Simulation summary

| crystal | symmetry | case | functional | remark | result |
|---|---|---|---|---|---|
| In1 Ru1 Sc2 | P4/mmm, no. 123 | 6 GPa | PBEsol+DMFT | - | maximum long-time d-shell magnetic moment in the paramagnetic phase 0.000 μB; maximum short-time (τ = 0) d-shell moment 1.446 μB; mass enhancement m*/m 1.026 |
| Se3 Sr4 Te1 | I4/mmm, no. 139 | - | r²SCAN | doubtful | electron band mass 0.38 m₀ |
| As1 Mo1 P1 | Cmc21, no. 36 | -2.25% equibiaxial strain in (001) | LDA | - | electronic density of states near the Fermi level (within about 0.2 eV) 0.157 states/eV per atom; strain energy per atom 17.82 meV per atom; mean biaxial stress (tension positive) -8.433 GPa |
| Co1 Fe1 Ge2 Sc1 | I-4m2, no. 119 | -2.25% equibiaxial strain in (001) | LDA | without LO-TO splitting | highest Γ-point phonon frequency 359 1/cm |